DFT results

formula & system & theory & remark & mean electron mass [electron masses] \\
\hline
O3-lithium chromium oxide & under uniaxial strain of -0.8% in the [0001] direction & DFT (r2SCAN) & not the ground state & 1.17 \\